First-principles data

When Hg substituting for Si in alpha-quartz SiO2 (charge -2, atom: O with 1 Si at 1.56 Å and 1 Hg at 2.25 Å, 2.2 Å from the defect) is calculated with r2SCAN ΔSCF (remark: such values missed their lab check), the O 1s XPS chemical shift relative to the defect-free host is -4.75 eV, the initial-state O 1s binding-energy shift with respect to the pristine crystal is -3.93 eV and the core-hole screening component of the oxygen 1s XPS chemical shift vs. the defect-free crystal is -0.82 eV.